First-principles data

a-InGaZnO4, O atom (bonded to 3 In and 1 Zn; 3.41 Å from the defect) at an O vacancy (charge 0; the missing O was bonded to 2 Ga and 1 Zn; nearest metals Ga at 1.6 Å, Ga at 1.6 Å, Zn at 2.0 Å, Zn at 3.8 Å and In at 3.8 Å) | LAK on r²SCAN geometries (remark: such values missed their lab check; a learned potential made the glass) | quadrupole coupling C_Q of ¹⁷O 2.34 MHz
amorphous multicomponent oxide with In, Ga and Zn cations in a mole ratio of 3:1:2, O atom (bonded to 3 In and 1 Ga at 2.16 to 2.24 Å), non-defective cell, melt-quench realization 4 | r²SCAN with semicore states (remark: such values missed their lab check; a learned potential made the glass) | quadrupole coupling C_Q of ¹⁷O 3.95 MHz
amorphous multicomponent oxide with In, Ga and Zn cations in a mole ratio of 5:1:6, O atom (bonded to 1 In and 3 Zn; 3.33 Å from the defect) at an O vacancy holding one H (charge -1; as H on metal; the missing O was bonded to 1 In, 1 Ga and 1 Zn; nearest metals Ga at 1.6 Å, In at 2.2 Å, Zn at 2.9 Å, In at 3.3 Å and In at 3.5 Å) | HSE06 on r²SCAN geometries (remark: such values missed their lab check; a learned potential made the glass; it may ionize in a larger cell; metals trap two of the electrons, and in HSE06 such forms are almost never as stable as charge +1) | quadrupole coupling C_Q of ¹⁷O -1.59 MHz
a-In2O3, O atom (bonded to 3 In at 2.07 to 2.13 Å) (the higher in coupling of 2 such), non-defective cell, melt-quench realization 2 | DFT (r2SCAN) (remark: such values missed their lab check; a learned potential made the glass) | quadrupole coupling C_Q of ¹⁷O 5.75 MHz | field-gradient asymmetry η 0.25
amorphous multicomponent oxide with In, Ga and Zn cations in a mole ratio of 10:1:1, O atom (bonded to 4 In; 3.42 Å from the defect) at an O vacancy holding one H (charge -1; as H on metal; the missing O was bonded to 3 In; nearest metals In at 2.1 Å, In at 2.2 Å, In at 2.4 Å, Ga at 2.9 Å and In at 3.5 Å) | LAK on r²SCAN geometries (remark: such values missed their lab check; a learned potential made the glass; it may ionize in a larger cell; metals trap two of the electrons, and in HSE06 such forms are almost never as stable as charge +1; includes a lasting rearrangement of the glass) | quadrupole coupling C_Q of ¹⁷O 1.97 MHz
amorphous In-Ga-O with In:Ga = 3:1, O atom (of a hydroxyl; neighbours In at 2.13 Å (which has 6 O), Ga at 2.20 Å (5 O), In at 2.25 Å (5 O); H at 0.972 Å; 0.97 Å from the defect) at interstitial H (charge +1; as a hydroxyl; nearest metals In at 2.8 Å, Ga at 2.9 Å, In at 2.9 Å, In at 3.1 Å and In at 3.1 Å) | HSE06 on r²SCAN geometries (remark: such values missed their lab check; a learned potential made the glass; includes a lasting rearrangement of the glass) | quadrupole coupling C_Q of ¹⁷O -6.41 MHz | field-gradient asymmetry η 0.28
amorphous multicomponent oxide with In, Ga and Zn cations in a mole ratio of 4:2:3, O atom (bonded to 2 In, 1 Ga and 1 Zn at 1.84 to 2.23 Å), non-defective cell, melt-quench realization 6 | HSE06 on r²SCAN geometries (remark: such values missed their lab check; a learned potential made the glass) | quadrupole coupling C_Q of ¹⁷O -3.44 MHz
amorphous In-Ga-O with In:Ga = 1:2, O atom (bonded to 1 In and 2 Ga; 3.01 Å from the defect) at interstitial H (charge -1; as H on metal; nearest metals Ga at 1.5 Å, Ga at 2.1 Å, In at 2.8 Å, Ga at 2.8 Å and In at 2.9 Å) | DFT (r2SCAN) (remark: such values missed their lab check; a learned potential made the glass; usually not the lowest form at this charge) | quadrupole coupling C_Q of ¹⁷O 5.22 MHz | field-gradient asymmetry η 0.69
amorphous multicomponent oxide with In, Ga and Zn cations in a mole ratio of 5:1:3, O atom (bonded to 2 In and 1 Ga; 3.73 Å from the defect) at interstitial H (charge -1; as a hydroxyl; nearest metals Zn at 2.6 Å, In at 2.8 Å, In at 2.9 Å, In at 3.1 Å and In at 3.1 Å) | LAK on r²SCAN geometries (remark: such values missed their lab check; a learned potential made the glass; metals trap two of the electrons, and in HSE06 such forms are almost never as stable as charge +1; includes a lasting rearrangement of the glass) | quadrupole coupling C_Q of ¹⁷O 3.96 MHz
amorphous multicomponent oxide with In, Ga and Zn cations in a mole ratio of 2:1:1, O atom (bonded to 3 In and 1 Zn; 2.87 Å from the defect) at interstitial H (charge -1; as a hydroxyl; nearest metals In at 2.5 Å, Zn at 2.5 Å, In at 2.6 Å, In at 2.6 Å and Zn at 2.7 Å) | HSE06 on r²SCAN geometries (remark: such values missed their lab check; a learned potential made the glass; metals trap two of the electrons, and in HSE06 such forms are almost never as stable as charge +1) | quadrupole coupling C_Q of ¹⁷O 3.06 MHz
amorphous multicomponent oxide with In, Ga and Zn cations in a mole ratio of 1:3:2, O atom (bonded to 1 In and 2 Ga; to 2 Ga without the defect; 2.57 Å from the defect) at an O vacancy holding one H (charge -1; as H on metal; the missing O was bonded to 2 In and 1 Ga; nearest metals In at 1.4 Å, In at 1.8 Å, Ga at 2.3 Å, Zn at 3.4 Å and Zn at 3.4 Å) | DFT (r2SCAN) (remark: such values missed their lab check; a learned potential made the glass; metals trap two of the electrons, and in HSE06 such forms are almost never as stable as charge +1) | quadrupole coupling C_Q of ¹⁷O 4.27 MHz | field-gradient asymmetry η 0.39
amorphous In-Ga-O with In:Ga = 1:1, O atom (bonded to 1 In and 2 Ga; 3.85 Å from the defect) at an O vacancy (charge +2; the missing O was bonded to 1 In and 3 Ga; nearest metals In at 2.0 Å, Ga at 2.3 Å, Ga at 2.5 Å, Ga at 2.6 Å and Ga at 2.9 Å) | DFT (r2SCAN) (remark: such values missed their lab check; a learned potential made the glass) | quadrupole coupling C_Q of ¹⁷O 4.28 MHz | field-gradient asymmetry η 0.65
amorphous multicomponent oxide with In, Ga and Zn cations in a mole ratio of 2:2:1, O atom (bonded to 2 In, 1 Ga and 1 Zn at 1.88 to 2.36 Å), non-defective cell, melt-quench realization 5 | LAK on r²SCAN geometries (remark: such values missed their lab check; a learned potential made the glass; the sign means little, as η is near 1) | quadrupole coupling C_Q of ¹⁷O -2.18 MHz
a-Ga2O3, O atom (bonded to 3 Ga; 3.56 Å from the defect) at interstitial H (charge +1; as a hydroxyl; nearest metals Ga at 2.3 Å, Ga at 2.3 Å, Ga at 2.8 Å, Ga at 2.8 Å and Ga at 3.2 Å) | HSE06 on r²SCAN geometries (remark: such values missed their lab check; a learned potential made the glass) | quadrupole coupling C_Q of ¹⁷O 5.41 MHz
amorphous multicomponent oxide with In, Ga and Zn cations in a mole ratio of 2:1:2, O atom (bonded to 1 In, 1 Ga and 2 Zn; 2.81 Å from the defect) at an O vacancy holding one H (charge -1; as H on metal; the missing O was bonded to 1 In, 1 Ga and 1 Zn; nearest metals Ga at 1.8 Å, Zn at 2.0 Å, In at 2.5 Å, Zn at 3.0 Å and Zn at 3.3 Å) | LAK on r²SCAN geometries (remark: such values missed their lab check; a learned potential made the glass; it may ionize in a larger cell; metals trap two of the electrons, and in HSE06 such forms are almost never as stable as charge +1; includes a lasting rearrangement of the glass) | quadrupole coupling C_Q of ¹⁷O -1.62 MHz
amorphous In-Ga-Zn oxide (In:Ga:Zn = 3:1:1), O atom (bonded to 4 In; 2.92 Å from the defect) at interstitial H (charge -1; as a hydroxyl; nearest metals Zn at 2.5 Å, Ga at 2.5 Å, Zn at 2.5 Å, In at 2.6 Å and In at 2.8 Å) | LAK on r²SCAN geometries (remark: such values missed their lab check; a learned potential made the glass; it may ionize in a larger cell; metals trap two of the electrons, and in HSE06 such forms are almost never as stable as charge +1; includes a lasting rearrangement of the glass) | quadrupole coupling C_Q of ¹⁷O 3.69 MHz
amorphous multicomponent oxide with In, Ga and Zn cations in a mole ratio of 1:4:1, O atom (bonded to 1 In, 1 Ga and 1 Zn at 1.87 to 2.21 Å), non-defective cell, melt-quench realization 1 | r²SCAN with semicore states (remark: such values missed their lab check; a learned potential made the glass) | quadrupole coupling C_Q of ¹⁷O 4.66 MHz
amorphous Ga-Zn-O with Ga:Zn = 1:1, O atom (bonded to 1 Ga and 2 Zn; 3.05 Å from the defect) at an O vacancy holding one H (charge -1; as H on metal; the missing O was bonded to 2 Ga and 2 Zn; nearest metals Ga at 1.3 Å, Zn at 1.8 Å, Zn at 2.1 Å, Zn at 3.2 Å and Zn at 3.4 Å) | DFT (r2SCAN) (remark: such values missed their lab check; a learned potential made the glass; metals trap two of the electrons, and in HSE06 such forms are almost never as stable as charge +1) | quadrupole coupling C_Q of ¹⁷O 4.69 MHz | field-gradient asymmetry η 0.51
amorphous In-Zn-O with In:Zn = 1:3, O atom (bonded to 4 Zn; 3.77 Å from the defect) at interstitial H (charge -1; as H on metal; nearest metals Zn at 1.7 Å, Zn at 1.8 Å, In at 2.7 Å, Zn at 2.7 Å and Zn at 2.9 Å) | HSE06 on r²SCAN geometries (remark: such values missed their lab check; a learned potential made the glass; usually not the lowest form at this charge) | quadrupole coupling C_Q of ¹⁷O 2.26 MHz
amorphous multicomponent oxide with In, Ga and Zn cations in a mole ratio of 1:1:4, O atom (bonded to 1 Ga and 2 Zn; 3.08 Å from the defect) at an O vacancy (charge 0; the missing O was bonded to 1 In, 1 Ga and 1 Zn; nearest metals In at 1.9 Å, Zn at 2.0 Å, Ga at 2.0 Å, Zn at 3.2 Å and Zn at 3.3 Å) | DFT (r2SCAN) (remark: such values missed their lab check; a learned potential made the glass; it may ionize in a larger cell) | quadrupole coupling C_Q of ¹⁷O 5.18 MHz | field-gradient asymmetry η 0.55